Simulation summary

formula	space group	case	functional	remark	result
Pd3P2S8	P-3m1	N on S's site, site 6i at 0.18 0.82 0.19, in the growth that favours it most	r2SCAN+rVV10 with HSE06 band edges	-	defect formation energy of the +1 charge state for E<sub>F</sub> at the valence band edge 2.75 eV; defect formation energy of the 0 charge state for E<sub>F</sub> at the valence band edge 3.04 eV; defect formation energy of the -1 charge state for E<sub>F</sub> at the valence band edge 4.20 eV
Al<sub>2</sub>CaO<sub>4</sub>	No. 11	Si dopant on an Al site (SiAl), 2e position (0.84, 0.25, 0.89), grown under conditions most conducive to this defect	r2SCAN with HSE06 band edges	further charges may be stable	defect formation energy of the +1 charge state for E<sub>F</sub> at the valence band edge -2.72 eV; defect formation energy of the -1 charge state for E<sub>F</sub> at the valence band edge 10.61 eV
CdP<sub>2</sub>Si	No. 122	H in an interstitial position (H<sub>i</sub>), at the allowed chemical potentials that minimize its formation energy	r2SCAN with HSE06 band edges	-	defect formation energy of the +1 charge state for E<sub>F</sub> at the valence band edge 0.47 eV; defect formation energy of the -1 charge state for E<sub>F</sub> at the valence band edge 3.39 eV
AlAuTe<sub>2</sub>	No. 84	N dopant on a Te site (NTe), at the allowed chemical potentials that minimize its formation energy	r2SCAN+rVV10 with HSE06 band edges	-	defect formation energy of the +1 charge state for E<sub>F</sub> at the valence band edge 2.82 eV; defect formation energy of the 0 charge state for E<sub>F</sub> at the valence band edge 3.34 eV; defect formation energy of the -1 charge state for E<sub>F</sub> at the valence band edge 4.05 eV